| Compound | Case | Theory | Remark | Fluorine-carbon distance in the transition-state geometry, for the bond that breaks [Å] | Lower bound on the magnitude of the transition-state imaginary frequency [cm⁻¹] |
|---|---|---|---|---|---|
| HfO2(001) (monoclinic phase, bare surface) | etch step CH3F(g) → CH3 (on 1 O) + F (on 2 Hf) (CH3F breaking its C-F bond), 1.06 nm² surface cell | r2SCAN+rVV10 | the surface is metastable, as it has a lower form | 2.01 | 523 |